First-principles data

GdLa2O4Cl (P4/mmm)
functional: DFT (PBEsol)
volume per atom: 18.0 Å3/atom

Sn2GeS6 (R-3), at 3 GPa
functional: rev-vdW-DF2
volume per atom: 20.3 Å3/atom

ordered Ag$_{2}$CdSn$_{0.5}$Ge$_{0.5}$S$_{4}$ (Pm, No. 6)
functional: DFT (PBEsol)
volume per atom: 23.0 Å3/atom

V$_{5}$Pd (P4/mmm, No. 123), +1.6% biaxial strain parallel to (001)
functional: DFT (PBEsol)
volume per atom: 13.5 Å3/atom

ordered Ba$_{0.75}$Ca$_{0.25}$Te$_{0.5}$Se$_{0.5}$ (Pm, No. 6)
functional: DFT (PBEsol)
volume per atom: 35.8 Å3/atom

TaWN$_{2}$ (P$\bar{6}$m2, No. 187), -3.6% biaxial strain parallel to (0001)
functional: DFT-LDA
volume per atom: 9.6 Å3/atom

PrSCl (P4/nmm, No. 129)
functional: SevenNet-0 (machine-learned potential)
volume per atom: 23.2 Å3/atom

TaNb$_{2}$Mo$_{8}$ (C2/m, No. 12), +1% biaxial strain parallel to (001)
functional: HSE06 hybrid DFT
volume per atom: 16.1 Å3/atom

ordered Cd$_{0.25}$Hg$_{0.75}$Te (I$\bar{4}$2m, No. 121)
functional: PBE0
volume per atom: 35.2 Å3/atom

Li$_{2}$YAsO$_{4}$ (P2/m, No. 10)
functional: DFT (PBEsol)
volume per atom: 11.2 Å3/atom

Ni$_{5}$GaP (P4/mmm, No. 123)
functional: DFT-LDA
volume per atom: 10.9 Å3/atom

ordered HfAuAl$_{1.5}$Ga$_{0.5}$ (Fmmm, No. 69)
functional: PET-MAD-S 1.6 (machine-learned potential)
volume per atom: 16.9 Å3/atom